Computed values

Within DFT-LDA, substitutional Ca on the Na site (Ca(Na)) in NaO4I (space group C2/c) (1 of 4 replaced) (remark: doubtful: it includes the strain energy of another functional's geometry) is found to have a substitution energy E_sub of -3.97 eV.

Substitutional Cu on the Co site (Cu(Co)) (16-fold site) in HfCo5 (space group F-43m) (1 of 20 replaced) was studied in SevenNet-l3i5 (machine-learned potential), where its substitution energy E_sub equals -0.09 eV.